DFT results

[DFT (PBEsol)] P segregant at the Σ3 (112)[1-10] STGB in bcc W, solute coverage of one atom per 0.74 nm² (remark: the same calculation in r2SCAN missed its lab check): E_seg at the most favorable segregation site, relative to a substitutional site in bulk W (negative if bound) = -0.58 eV